First-principles data

compound; space group; case; theory; remark; result
Mo1 Sc2 W1; P4mm; -; GGA-PBEsol; -; "average DOS within approximately ±0.2 eV of the Fermi level 0.784 states/eV per atom; average band velocity magnitude at E_F 3.331 10⁵ m/s; arithmetic mean of the Voigt and Reuss shear moduli 58.41 GPa; polycrystalline Young's modulus (Hill) 147.4 GPa; elastic stiffness c11 256.4 GPa; elastic stiffness c12 60.48 GPa"
Cd1 Ge1 N2; R-3m; -; LDA; -; "average DOS within approximately ±0.2 eV of the Fermi level 0.177 states/eV per atom; average band velocity magnitude at E_F 2.727 10⁵ m/s; elastic stiffness c11 105.9 GPa; elastic stiffness c12 59.04 GPa; elastic stiffness c13 81.20 GPa; elastic stiffness c33 272.0 GPa"
Ag1 Si1 Sr1; I-4m2; -; HSE; -; average DOS within approximately ±0.2 eV of the Fermi level 0.563 states/eV per atom
MoNi; P4/nmm; on the lattice of TaNi; GGA-PBEsol; -; "average DOS within approximately ±0.2 eV of the Fermi level 1.443 states/eV per atom; average band velocity magnitude at E_F 2.031 10⁵ m/s"
Sc2NiSb; Amm2; -; HSE; -; "average DOS within approximately ±0.2 eV of the Fermi level 0.385 states/eV per atom; average band velocity magnitude at E_F 4.101 10⁵ m/s"
La1 Ni2 Sc1 Sn2; P-3m1; at 1 GPa; OFR2; -; average DOS within approximately ±0.2 eV of the Fermi level 0.445 states/eV per atom
ScAlSi; P-62m; -; r2SCAN+SOC; -; average DOS within approximately ±0.2 eV of the Fermi level 0.401 states/eV per atom
Co2 Fe1 Pd1; P4mm; -; AM05; -; "average DOS within approximately ±0.2 eV of the Fermi level 0.832 states/eV per atom; average band velocity magnitude at E_F 3.514 10⁵ m/s; spin polarization near the Fermi level -59.34 %; largest local spin magnetic moment μ_spin 2.714 μB"
Ni2 Pd1 Sn4; R-3m; at 4 GPa; BLYP; -; average DOS within approximately ±0.2 eV of the Fermi level 0.341 states/eV per atom
Ge1 In2 S2 Te2; R3m; at the lattice parameters of SnIn2S2Te2; HISS; -; average DOS within approximately ±0.2 eV of the Fermi level 0.200 states/eV per atom
HfSnSi2CGe3; Cm; -; r²SCAN; -; average DOS within approximately ±0.2 eV of the Fermi level 0.099 states/eV per atom
CaNi2P2; I4/mmm; -; GGA-PBEsol; -; "average DOS within approximately ±0.2 eV of the Fermi level 0.430 states/eV per atom; arithmetic mean of the Voigt and Reuss shear moduli 81.92 GPa; polycrystalline Young's modulus (Hill) 203.4 GPa; elastic stiffness c11 250.3 GPa; elastic stiffness c12 53.38 GPa; elastic stiffness c13 84.55 GPa"
C1 Sc2; R-3m; -; LDA; -; "average DOS within approximately ±0.2 eV of the Fermi level 0.873 states/eV per atom; average band velocity magnitude at E_F 1.830 10⁵ m/s"
Cu1 Hf2 N1 Zr1; P4/mmm; -; LDA; -; average DOS within approximately ±0.2 eV of the Fermi level 0.491 states/eV per atom
HfTi3C2N2; Pmmm; -; HSE12; -; average DOS within approximately ±0.2 eV of the Fermi level 0.191 states/eV per atom
Ba2 Ga1 Pd3; Pmm2; -; HSE; -; "average DOS within approximately ±0.2 eV of the Fermi level 0.353 states/eV per atom; arithmetic mean of the Voigt and Reuss shear moduli 16.10 GPa; polycrystalline Young's modulus (Hill) 43.53 GPa; Poisson's ratio from the Hill-averaged bulk and shear moduli 0.352; aggregate compressional wave velocity V_P 3.205 km/s; v_t (polycrystal) 1.530 km/s"
cubic CsHgCl3; Pm-3m; -; r²SCAN; -; average DOS within approximately ±0.2 eV of the Fermi level 0.069 states/eV per atom
Ca3 Pt1 Sr1; Pm-3m; -; LDA+SOC; -; average DOS within approximately ±0.2 eV of the Fermi level 0.644 states/eV per atom
Al1 Lu2 Pt2; Immm; -; HSE; -; average DOS within approximately ±0.2 eV of the Fermi level 0.429 states/eV per atom
Al1 La1 Zn1; Imm2; ε_biax = -2% in the (001) plane; HSE; -; "average DOS within approximately ±0.2 eV of the Fermi level 0.419 states/eV per atom; strain energy per atom 7.597 meV/atom; average in-plane stress (tensile positive) -2.570 GPa"
N4 Ta2 V1 Zr1; P4mm; -; HSE; "not the ground state; doubtful"; average DOS within approximately ±0.2 eV of the Fermi level 0.380 states/eV per atom
Al1 C1 Ta1 Zr1; P6_3mc; at the lattice parameters of TiTaAlC; r2SCAN+SOC; -; average DOS within approximately ±0.2 eV of the Fermi level 0.285 states/eV per atom
Mg2 Pd3 Sb1; P-3m1; -; HSE; -; average DOS within approximately ±0.2 eV of the Fermi level 0.292 states/eV per atom
Nb1 Rh5; Cmmm; -; r²SCAN; -; average DOS within approximately ±0.2 eV of the Fermi level 0.759 states/eV per atom